DFT results

orthorhombic Sc2S2Te (Immm, orthorhombic) was studied in DFT (PBEsol), where its volume equals 24.2 Å³/atom. monoclinic KLi3H4Se4 (P2, monoclinic) was studied in DFT (r2SCAN), where its hole mass (harmonic mean over directions) equals 1.128 m_e. Within DFT (PBEsol), orthorhombic Pd3Se2 (Cmcm, orthorhombic) (at the lattice parameters of Ni3Se2) is found to have a density of states within about 0.2 eV of the Fermi level of 0.496 states/eV per atom. Within rVV10, monoclinic C4H4N8 (P21/c, monoclinic) (P = 6 GPa) is found to have a lowest optical phonon at the zone centre (negative if imaginary) of 55.13 cm⁻¹. Within DFT (r2SCAN), monoclinic NiAg2CuO4 (P2/m, monoclinic) (under biaxial strain of -1% in the (001) plane) is found to have a lattice constant a of 5.010 Å, a lattice constant b of 2.932 Å, a lattice constant c of 6.437 Å, a density of 7.369 g/cm³, a mean distance to the nearest neighbour of 1.961 Å and a shortest distance from Ag to its first shell of neighbours of 2.072 Å. Within mBEEF, tetragonal Fe3Ni5 (P4/mmm, tetragonal) (P = 9 GPa) is found to have a net magnetic moment of 1.46 μB/atom. cubic NaCaTlGe (F-43m, cubic) was studied in rev-vdW-DF2 (remark: without LO-TO splitting), where its highest zone-center phonon frequency equals 175 cm-1. Within r²SCAN+D3(BJ), 1T-zirconium ditelluride (P-3m1, trigonal) (strained +1.2% in shear between [11-20] and [1-100]) is found to have a density of states within about 0.2 eV of the Fermi level of 0.227 states/eV per atom, a mean Fermi velocity of 3.934 10⁵ m/s, an energy relative to the unstrained cell of 0.437 meV/atom and a shear stress of 0.380 GPa. A two-dimensional (2D) nanosheet of ordered GeSe0.5Te0.5 (both in-plane lattice constants changed by +0.75%) was studied in hybrid DFT (HSE06), where its theoretical smallest direct gap equals 1.391 eV, its energy relative to the unstrained cell equals 0.580 meV/atom and its mean in-plane stress, positive in tension equals 0.354 N/m. Within hybrid DFT (HSE06), cubic ordered PuAs0.75P0.25 (Pm-3m, cubic) is found to have a density of states within about 0.2 eV of the Fermi level of 0.874 states/eV per atom, a spin polarisation near the Fermi level of 95.32 % and a largest spin moment on one atom of 4.836 μB. Within r²SCAN+D3(BJ), In3Ga3AsN5 (Pm) is found to have a formation energy of -0.22 eV/atom. Within SevenNet-0 (machine-learned potential), tetragonal CrCo8 (I4/mmm, tetragonal) is found to have a lowest optical phonon at the zone centre (negative if imaginary) of 96.68 cm⁻¹. Co7Ir (P4/mmm) was studied in hybrid DFT (HSE06), where its density of states within about 0.2 eV of the Fermi level equals 0.371 states/eV per atom, its spin polarisation near the Fermi level equals -41.39 % and its largest spin moment on one atom equals 2.152 μB. orthorhombic Ba2Ca2ZnCu (Amm2, orthorhombic) was studied in DFT-LDA (remark: doubtful: it relaxed to a cell whose proportions differ from the given one's by over 8%), where its volume equals 30.7 Å³/atom. orthorhombic Sc3Fe2RuSi3 (Amm2, orthorhombic) was studied in DFT (PBEsol), where its lattice constant a equals 3.383 Å, its lattice constant b equals 11.44 Å, its lattice constant c equals 6.713 Å, its density equals 5.518 g/cm³, its mean distance to the nearest neighbour equals 2.482 Å and its shortest distance from Sc to its first shell of neighbours equals 2.616 Å. Within PET-OMat-S (machine-learned potential), trigonal Cr2Mn4Al3 (P-3m1, trigonal) (remark: without LO-TO splitting) is found to have a highest zone-center phonon frequency of 432 cm-1. Within HSE12s, orthorhombic Ga2PN (Amm2, orthorhombic) is found to have a theoretical band gap of 0.92 eV. rhombohedral HgSnSeTe (R3m, rhombohedral) was studied in DFT-LDA (remark: doubtful: it includes the strain energy of another functional's geometry), where its formation energy equals -0.23 eV/atom. Within rev-vdW-DF2, triclinic PdSe5SF2 (P1, triclinic) is found to have a volume of 21.5 Å³/atom. Within DFT (r2SCAN), monoclinic Sr2LuBiO6 (C2/m, monoclinic) (under biaxial strain of +1.6% in the (010) plane) is found to have a theoretical band gap of 2.18 eV. tetragonal HfNi4S4 (I-42m, tetragonal) (under biaxial strain of -0.5% in the (110) plane) was studied in PET-MAD-S 1.6 (machine-learned potential), where its energy relative to the unstrained cell equals 0.409 meV/atom and its mean in-plane stress, positive in tension equals -0.780 GPa. triclinic PdPt3Si4 (P-1, triclinic) (-4.5% uniaxial deformation along [100]) was studied in HISS+SOC, where its theoretical band gap equals 0.00 eV. Within BLYP, rhombohedral GeBi2Se2Te2 (R-3m, rhombohedral) (P = 6 GPa) (remark: doubtful) is found to have a density of states within about 0.2 eV of the Fermi level of 0.413 states/eV per atom. Within MACE-MPA-0 (machine-learned potential), rhombohedral PdPbI6 (R-3m, rhombohedral) (remark: doubtful: it includes the strain energy of another functional's geometry) is found to have a formation energy of -0.47 eV/atom. Within MACE-MPA-0 (machine-learned potential), hexagonal CaNiPH (P63mc, hexagonal) (remark: without LO-TO splitting) is found to have a highest zone-center phonon frequency of 1450 cm-1. Within DFT (r2SCAN), La4Zn4Mg3In (Pm) is found to have a mean distance from the Mg site to its first shell of neighbours of 3.179 Å. orthorhombic CoMnO2F2 (Cmmm, orthorhombic) (at the lattice parameters of CrMnO2F2) was studied in r²SCAN+rVV10 (remark: doubtful), where its density of states within about 0.2 eV of the Fermi level equals 0.311 states/eV per atom and its spin polarisation near the Fermi level equals 10.85 %. tetragonal Co2NiGeSi2 (P4/mmm, tetragonal) was studied in DFT (PBEsol), where its volume equals 11.1 Å³/atom. Within AM05, rhombohedral CaBi2TiO6 (R3, rhombohedral) (P = 4 GPa) (remark: doubtful) is found to have a hole mass (harmonic mean over directions) of 2.139 m_e. Within DFT (PBEsol), scheelite yttrium niobate (under biaxial strain of +1% in the (001) plane) is found to have an onset of strong absorption (10 per μm) of 4.224 eV, a reflectance at 589 nm of 16.86 %, a refractive index at 589 nm of 2.394, an extinction coefficient at 589 nm of 0.000, a refractive index at 193 nm of 2.569 and an extinction coefficient at 193 nm of 0.985. Within DFT (r2SCAN), orthorhombic Ru4NiCu3Al8 (Amm2, orthorhombic) (under biaxial strain of +0.5% in the (010) plane) is found to have a lattice constant a of 3.017 Å, a lattice constant b of 5.820 Å, a lattice constant c of 23.80 Å, a density of 6.910 g/cm³, a mean distance to the nearest neighbour of 2.542 Å and a shortest distance from Ru to its first shell of neighbours of 2.518 Å. Within HSEsol, CSe2 (Pa-3) (at 1 GPa) (remark: doubtful: it includes the strain energy of another functional's geometry) is found to have an enthalpy relative to the R-3c structure of -3.780 meV/atom.